First-principles data

| Compound | Space group | System | Functional | Energy of formation [eV/atom] |
|---|---|---|---|---|
| Cs₃Cd₂Cl₂F₅ | I4/mmm, No. 139 | - | r²SCAN | -2.51 |
| half-Heusler LuAuPb | - | - | r2SCAN+rVV10 | -0.71 |
| Ba₂CuAs | R-3m, No. 166 | - | r²SCAN | -0.63 |
| CeNiGa | P-62m | - | GGA-PBEsol | -0.59 |
| CsSrPd₄ | F-43m, No. 216 | - | r²SCAN | -0.27 |
| rhombohedral BiAlO3 | R3c | - | r2SCAN+rVV10 | -2.34 |
| ThNH | Pnma, No. 62 | - | r2SCAN+rVV10 | -1.48 |
| Cs₃AlO₃ | C2/m, No. 12 | - | r²SCAN | -2.08 |
| Na₂TlCuO₂ | I4/mmm, No. 139 | - | r2SCAN+rVV10 | -1.06 |
| LiEuF₃ | Pm-3m, No. 221 | - | r²SCAN | -3.69 |
| ZrIr₃Pt₂Al₂ | P4/mmm, No. 123 | - | r²SCAN | -1.00 |
| Ti₃NiCu₂ | P4/mmm, No. 123 | - | r²SCAN | -0.16 |
| ZrRh₂Te | P4/nmm, No. 129 | - | GGA-PBE | -0.48 |
| KBi2CuTe4 | P2/m | - | r2SCAN+rVV10 | -0.43 |
| sodium lanthanum titanate | Pmc2₁, No. 26 | - | r²SCAN | -3.34 |
| Na₇O₂Cl₃ | I4/mmm, No. 139 | - | r²SCAN | -1.56 |
| Hf₂Bi | C2/m, No. 12 | - | r2SCAN+rVV10 | -0.20 |
| Ba₃Lu₂O₅Se | P4/mmm, No. 123 | - | GGA-PBEsol | -2.99 |
| K₂CoIrS₄ | P2/m, No. 10 | - | r2SCAN+rVV10 | -0.84 |
| Mg₂ScNbO₆ | R3, No. 146 | - | r²SCAN | -3.21 |
| IrPS | P213 | - | r²SCAN | -0.87 |
| LaTiNb₃ | P4/nmm, No. 129 | spin-restricted | GGA-PBE | 0.09 |
| Au2InGa2Pb | R3m | - | r2SCAN+rVV10 | -0.14 |
| La₂BiI₂ | P-3m1, No. 164 | - | vdW-DF-cx | -1.31 |